Calculated properties

[PBEsol+SOC] MnPbSeTe (Pmn21) (remark: not the ground state): electronic density of states near the Fermi level (within about 0.2 eV) = 0.110 states/eV per atom, maximum local spin moment = 4.272 μ_B, largest magnitude of the atomic orbital moment μ_L = 0.025 μ_B
[GFN1-xTB (tight binding)] AlB₃As₄ (R3m, rhombohedral), 20 GPa: electronic density of states near the Fermi level (within about 0.2 eV) = 0.089 states/eV per atom
[BEEF-vdW] ZrScY (P3m1, trigonal): electronic density of states near the Fermi level (within about 0.2 eV) = 1.487 states/eV per atom, Fermi-surface average of v_F = 2.207 10⁵ m/s, intraband plasma frequency ω_p (isotropic average) = 3.085 eV, Drude plasma frequency for light polarized in the basal plane = 3.443 eV, intraband plasma frequency ω_p (E ∥ c) = 2.202 eV, product of resistivity and electron mean free path, averaged over directions = 14.89 10⁻¹⁶ Ω m²
[HSE06 hybrid DFT] Al₃Co₂Ni (P4/mmm, tetragonal): electronic density of states near the Fermi level (within about 0.2 eV) = 0.223 states/eV per atom
[HSE06 hybrid DFT] CuAuCa₂ (P4/mmm, tetragonal): electronic density of states near the Fermi level (within about 0.2 eV) = 0.695 states/eV per atom, Fermi-surface average of v_F = 5.910 10⁵ m/s
[SCAN+rVV10] AlPt₂V (Fm-3m, cubic): electronic density of states near the Fermi level (within about 0.2 eV) = 0.594 states/eV per atom, Fermi-surface average of v_F = 5.083 10⁵ m/s, spin polarization near E_F = 22.74 %, maximum local spin moment = 1.895 μ_B
[r2SCAN meta-GGA] BiSc₂S₄ (C2/m, monoclinic): electronic density of states near the Fermi level (within about 0.2 eV) = 0.142 states/eV per atom
[r2SCAN+D3(BJ)-ATM] V₃C₄ (Immm, orthorhombic): electronic density of states near the Fermi level (within about 0.2 eV) = 0.545 states/eV per atom
[DFT (PBEsol)] L1₂-ordered AgPt₃, +0.8% [001] uniaxial strain (remark: doubtful): electronic density of states near the Fermi level (within about 0.2 eV) = 0.916 states/eV per atom
[TM] NbTiCN (R3m): electronic density of states near the Fermi level (within about 0.2 eV) = 0.345 states/eV per atom, Fermi-surface average of v_F = 6.324 10⁵ m/s
[LDA+SOC] Sc2SbTe (R-3m): electronic density of states near the Fermi level (within about 0.2 eV) = 0.557 states/eV per atom, Fermi-surface average of v_F = 4.544 10⁵ m/s
[DFT-LDA] CuIr₂ScB₂ (Cmmm, orthorhombic): electronic density of states near the Fermi level (within about 0.2 eV) = 0.515 states/eV per atom